Computed values

Li3GdP2 in P-3m1 by r²SCAN shifted to the HSE06 gap → long-wavelength index of refraction 3.17, clamped-ion dielectric permittivity ε(∞) 10.1, index of refraction at 589 nm 3.95, double refraction at long wavelengths 0.018, Δn at 589 nm 0.349, direct absorption onset at α = 1 μm⁻¹ 1.62 eV